First-principles data

PET-OMat-S (machine-learned potential) gives AgBa6Mg (space group I4/mmm) a lowest zone-center optical phonon frequency (negative if imaginary) of 34.99 cm-1.
PBEsol predicts that Hf2TaVCr8 (space group P-4m2) has a DOS near EF (about ±0.4 eV) of 0.793 states/eV per atom, a Hill-averaged shear modulus GH of 84.71 GPa, a modulus of elasticity (Hill average) of 226.1 GPa, a C11 of 344.4 GPa, a C12 of 162.9 GPa and a C13 of 176.7 GPa.